First-principles data

We ran r2SCAN on C on O's site next to interstitial K in α-quartz SiO2 [P3221] (charge 0, C1 symmetry) and found that its average distance between the defect C atom and 3 neighboring Si atoms is 1.834 Å and its total spin magnetic moment is 1 Bohr magnetons. We ran PBEsol at r2SCAN's lattice on interstitial C next to interstitial F in diamond cubic Si [Fd-3m] (charge -1, Cs symmetry) (remark: further local modes may be missing) and found that its mean bond length d_C–Si from the defect C to its 3 nearest Si atoms (64-atom host supercell, 1×1×1 k-mesh) is 1.798 Å and its defect bond length d_F-Si from a single-k-point calculation in the 64-site supercell is 1.685 Å.